Crystal; Case; Functional; Remark; Stretching force constant between zinc and each of its 4 nearest antimony atoms [eV/Å²]
GaSb; substitutional zinc on the gallium site, charge -1; PBEsol; the host's gap nearly or wholly closes in this functional; 4.5